compound, space group, case, theory, remark, result
gas-phase reaction Y(dmap)3 → Y(dmap)2 + dmap, -, dmap: 1-dimethylamino-2-propoxo, a collision-limit estimate on PBE0-D3(BJ), not checked against measurements; the functionals disagree widely, log₁₀ of the upper-bound high-pressure-limit rate coefficient in s⁻¹ at 200 °C -34.2; log₁₀ of the upper-bound high-pressure-limit rate coefficient in s⁻¹ at 300 °C -24.5; log₁₀ of the upper-bound high-pressure-limit rate coefficient in s⁻¹ at 400 °C -17.6
gas-phase dissociative ionization e⁻ + AlMe2Ph → AlMe2⁺ + Ph + 2 e⁻, -, -, PBE0-D3(BJ)//ωB97X-D3(BJ), not checked against measurements, thermodynamic threshold (T = 0 K) 10.04 eV
Ru Σ7 (0001) twist GB (hcp) with Mo, -, "substituting on the most open Ru site, one solute atom per 1.33 nm²", r²SCAN, this method missed its lab check, "ΔE_seg (bulk Ru substitutional reference, negative = exothermic segregation) -0.12 eV"
Si(100)-(2×1) passivated with one Cl per dimer atom (two per dimer), -, "etch step (*Ge)2(*SiCl)SiCl + Cl(g) → (*Ge)2SiCl2 + *SiCl• (Cl• breaking the Si-Si dimer bond; Ge in place of two of the site's Si neighbours), 1.18 nm² cell", HSE06-D3(BJ)//r2SCAN+rVV10, not checked against measurements; without the halogen atom's spin-orbit coupling, E_ads before reaction (negative = bound) -0.24 eV
α-cristobalite SiO2(101) with 2.4 OSiMe3 and 2.4 OH per nm², -, "surface O atom (bonded to H and Si, and to B of the adsorbate; 3.2 Å below the adsorbate-free surface's top heavy atom) beside intact adsorbed BF3, coverage 0.61 per nm²", r2SCAN ΔSCF on r2SCAN+rVV10 geometries, "its lab check passed, but had no case like this; one of several forms of this termination", "O 1s XPS binding energy referred to the vacuum level of the surface before adsorption and calibrated to a single measured peak 539.63 eV; binding energy offset of the oxygen 1s photoemission peak from the substrate's own peak 2.36 eV; O 1s XPS shift due to initial-state effects, measured from the substrate's own peak 1.96 eV; O 1s core-level shift from the substrate line (final-state part only) 0.40 eV"
4H-SiC, -, "Be on the C site, 4H polytype, quasi-cubic (k) C site, charge -2, no free-carrier scattering, 1e20 defects/cm³", HSE06 (partly with r2SCAN force constants) + T-matrix and Boltzmann transport, the same calculation in r2SCAN missed its lab check on dopants that give free carriers; the change in the bonds probably reaches beyond the atoms calculated, ⟨τph-def⁻¹⟩ at 2 THz (mass difference only) 0.00079 ns⁻¹; ⟨τph-def⁻¹⟩ at 3 THz (mass difference only) 0.0040 ns⁻¹; ⟨τph-def⁻¹⟩ at 4 THz (mass difference only) 0.013 ns⁻¹; ⟨τph-def⁻¹⟩ at 6 THz (mass difference only) 0.071 ns⁻¹; ⟨τph-def⁻¹⟩ at 8 THz (mass difference only) 0.28 ns⁻¹; ⟨τph-def⁻¹⟩ at 12 THz (mass difference only) 0.51 ns⁻¹
the reaction Rh(PF3)3* → Rh(PF3)2* + PF3* on Si-terminated MnP-type RhSi(011) (axes b < a < c), -, -, rev-vdW-DF2, this method puts whole depositions too far uphill, "reaction energy E_rxn, non-interacting separate adsorbates -0.40 eV"
glassy Ta₃N₅, -, "reaction Ta-N + H2O → Ta-OH + H-N of one molecule with one Ta-N bond, lowest found in a search over such bonds", rev-vdW-DF2 on r2SCAN+rVV10 geometries, "barely checked against measurements; a learned potential made the glass; probably about 0.2 eV too low, to judge by coupled cluster on molecules; the search is unsure in glasses with a metal; the molecule may have easier ways to react; the attacked bond doesn't fully break", transition state energy ETS (referenced to the free gas and pristine glass) -0.23 eV
gas-phase reaction InH2(NEt2) → InH2 + NEt2, -, -, CCSD(T)//PBE0-D3(BJ), not checked against measurements, BDE at 298 K 271.6 kJ/mol
non-crystalline In₂O₃, -, "O atom (bonded to 3 In at 2.09 to 2.15 Å) (the lower in coupling of 2 such), defect-free, quenched sample 2", r²SCAN, such values missed their lab check; a learned potential made the glass, C_Q(¹⁷O) 3.77 MHz; electric-field-gradient (EFG) asymmetry η 0.79
monoclinic HfO₂, P2₁/c, "F on the O site adjacent to a missing O atom, charge +1, on the O site with 4 Hf at 2.14 to 2.25 Å and the O site with 3 Hf at 2.04 to 2.14 Å, atom: Hf with 5 O at 2.04 to 2.19 Å and 1 F at 2.15 Å, 2.1 Å from the defect", r²SCAN, -, Hf Bader charge q (ground state) 2.30 e; change in Hf Bader charge relative to the perfect crystal -0.35 e
two adjacent Se vacancies on the same face of suspended single-layer 1T-SnSe₂, -, -, rev-vdW-DF2, depends on the cell's size; a carrier spreads over the cell; not checked against measurements, "ΔHf (neutral, Δμ_Se = 0, bulk Se reference) 1.51 eV; ΔEf, neutral charge state, Sn-rich conditions 0.70 eV; ΔEf, neutral charge state, Se-rich conditions 1.51 eV"
amorphous Ga-Zn-O with Ga:Zn = 1:1, -, hydroxyl's H at interstitial H (charge +1), r²SCAN, "such values missed their lab check, which had only other elements; a learned potential made the glass; some sites include a lasting rearrangement of the glass", "arithmetic mean of the ²H C_Q magnitudes at 7 sites 0.213 MHz; lowest absolute value of C_Q(²H) across 7 sites 0.122 MHz; ²H nuclear quadrupole coupling constant C_Q (absolute value, maximum over 7 sites) 0.287 MHz; ²H NQCC (C_Q) magnitude scatter (1σ, N = 7 sites) 0.066 MHz"
dissociation of adsorbed SiHCl₃ into adsorbed SiHCl₂ and Cl on Co(0001), -, -, harmonic transition-state theory on rev-vdW-DF2, this method missed its lab check on barriers; it probably has a faster way to split; the saddle is mainly another motion than the bond's breaking; a reactant or product has no intact minimum; further bonds break past the saddle, "log10(k1/s⁻¹), forward step, T = 200 °C 8.6; log10(k1/s⁻¹), forward step, T = 300 °C 9.3; log10(k1/s⁻¹), forward step, T = 400 °C 9.8; log10 of the probability of reaction per surface impingement from the gas at 300 °C -3.3"
isolated He⁰–Rh⁰ atom pair, -, "lowest electronic state found, relative to the separate atoms", scalar-relativistic ωB97M-V, not checked against measurements, interaction energy at a separation of 0.3 Å 799.6 eV; interaction energy at a separation of 0.35 Å 557.5 eV; interaction energy at a separation of 0.4 Å 393.6 eV; interaction energy at a separation of 0.45 Å 281.7 eV; interaction energy at a separation of 0.5 Å 204.6 eV; interaction energy at a separation of 0.6 Å 113.0 eV
Nb, Im3̄m, "unsupported 2.35-nm-thick nanosheet with (110) faces, made, 10 atomic layers", r²SCAN, not checked against measurements, per-atom excess energy E_exc vs. bulk (0 K) 0.214 eV/atom; excess energy normalized by the nominal surface area at 0 K 2.20 J/m²